First-principles data

r²SCAN+rVV10 gives the reaction [C5H7O2]* + WF6 → F* + [C5H7O2]WF5 at a full inhibitor layer of acetylacetone (enol) (bound by Hacac + NH2* → C5H7O2* + NH3; 3.4 per nm²) on NH2/NH-terminated amorphous Si3N4 (4.3 NH2/nm², 4.3 NH/nm²) (1.16 nm² cell) (remark: an unconfirmed saddle; one patch of a glass that a learned potential made; the slab has a lower form) a r‡(W–O) for the reacting atoms of 2.18 Å, a r‡(F–Si) for the reacting atoms of 2.42 Å, a r‡(W–F) for the reacting atoms of 1.98 Å and a r‡(O–Si) for the reacting atoms of 2.13 Å.